Simulation summary

Compound  Space group  Case  Functional  Result
low quartz (SiO₂)  -  phosphorus at the silicon position complexed with germanium at the silicon position, charge +1, C1 symmetry, atom: the defect's P, with 4 O as neighbours  r2SCAN meta-GGA  on-site force constant (stiffest axis, with all other atoms held) 69.0 eV/Å²; on-site force constant (middle axis, with all other atoms held) 65.6 eV/Å²; on-site force constant (softest axis, with all other atoms held) 63.0 eV/Å²
polar orthorhombic HfO₂  Pca2₁, No. 29  interstitial hydrogen complexed with silicon at the hafnium position, charge +1, C1 symmetry, atom: the defect's H, with 1 O and 1 Hf as neighbours  r2SCAN meta-GGA  on-site force constant (stiffest axis, with all other atoms held) 41.6 eV/Å²; on-site force constant (middle axis, with all other atoms held) 5.08 eV/Å²; on-site force constant (softest axis, with all other atoms held) 1.15 eV/Å²; harmonic zero-point energy with H less that with D 89 meV
4H-SiC  P6₃mc, No. 186  phosphorus at the carbon position complexed with oxygen at the carbon position, 4H polytype, charge +1, C1 symmetry, atom: the defect's O, with 2 Si as neighbours  r2SCAN meta-GGA  on-site force constant (stiffest axis, with all other atoms held) 36.3 eV/Å²; on-site force constant (middle axis, with all other atoms held) 9.98 eV/Å²; on-site force constant (softest axis, with all other atoms held) 6.30 eV/Å²
diamond cubic Si  Fd3̄m, No. 227  interstitial nitrogen complexed with substitutional carbon, charge +1, Cs symmetry, atom: the defect's N, with 3 Si as neighbours  r2SCAN meta-GGA  on-site force constant (stiffest axis, with all other atoms held) 30.5 eV/Å²; on-site force constant (middle axis, with all other atoms held) 23.7 eV/Å²; on-site force constant (softest axis, with all other atoms held) 4.23 eV/Å²